Calculations on ZrNbPd (P4/nmm) with DFT-r2SCAN yield a theoretical band gap of 0.0 eV. With DFT-r2SCAN, we obtain for Na₆FeS₄ (P6₃mc) an average volume per atom of 21 Å³ per atom. With r2SCAN+rVV10, we obtain for 121Sb Mössbauer spectroscopy of Ba₂Sc₂Sb₂P (I4/mmm) a Sb Mössbauer isomer shift with respect to InSb of 1.20 mm/s, an electric quadrupole interaction parameter eQV_zz for antimony of 0.42 mm/s, an electric field gradient V_zz at Sb of -0.96 ×10²¹ V/m² and a Sb quadrupolar asymmetry parameter η_Q of 0.00. With DFT-r2SCAN, we obtain for La2Ni3RuAs4 (P-4m2) a Drude plasma frequency of 3.00 eV, a root mean square (RMS) electron velocity on the Fermi surface of 4.49 ×10⁵ m/s, a figure of merit ρ_0λ of 27.9 ×10⁻¹⁶ Ω m², an ω_p,min of 2.55 eV, a ħω_p (max) of 3.20 eV and a product of bulk resistivity and mean free path (ρ_0λ) along the optimal axis of 24.2 ×10⁻¹⁶ Ω m². With r2SCAN+rVV10, we obtain for Cs₂AgCmI₆ (Fm3̄m) an average volume per atom of 44 Å³ per atom. Calculations on Ti6ZnBi (P-6m2) with DFT-r2SCAN yield a width of the hyperbolic region of 0.00 eV and an interband ε_2 averaged over 800–2500 nm of 46. With DFT-r2SCAN, we obtain for La₂GeNbN₅ (Cmc2₁) an energy above the hull (EAH) of 67 meV/atom, a cohesive energy (E_coh) of 5.83 eV per atom and a density ρ of 6.83 g/cm³. Calculations on Mo₄Rh₅Zn (P4/mmm) with DFT-r2SCAN yield an unscreened free-electron (Drude) plasma energy of 6.49 eV, a lowest unscreened intraband plasma energy over electric-field directions of 5.32 eV, a lowest-energy plasmon of 10.34 eV, a Q_LSP (−ε′/ε″) at 633 nm of 0.07, a percentage of solar radiation absorbed by an opaque slab of 32 % and a VLT (10 nm film) of 10 %. With DFT-r2SCAN, we obtain for EuHg₂ (P6/mmm) a Eu 5d orbital occupancy per atom of 2.0, a europium 5d band centre (filled states only, Fermi level at zero) of -2.60 eV, a Eu 4f orbital occupancy per atom of 6.9, a europium 4f band centre (filled states only, Fermi level at zero) of -0.41 eV, a Hg 5d orbital occupancy per atom of 9.9 and a mercury 5d band centre (filled states only, Fermi level at zero) of -7.61 eV. With DFT-r2SCAN, we obtain for TlNpWO₆ (C2/m) an electron density-of-states effective mass of 0.95 m₀, an effective DOS N_c (T = 300 K) of 2.3e+19 cm^-3, an energy difference from the first conduction band to the next with the same spin of 0.30 eV, an energy of the opposite-spin conduction band minimum above the CBM of 0.42 eV, a hole effective mass m_h* of 2.5 m₀ and a hole density-of-states effective mass of 3.3 m₀. With DFT-r2SCAN, we obtain for ThH₂Po (Pmmn) a b-axis hole effective mass of 0.26 m₀, a hole effective mass along the c axis of 0.44 m₀ and an a-axis hole effective mass of 0.48 m₀. Calculations on Hf₃Ru₃GeSi₂ (P6̄2m) with DFT-HSE06 yield a theoretical band gap of 0.0 eV.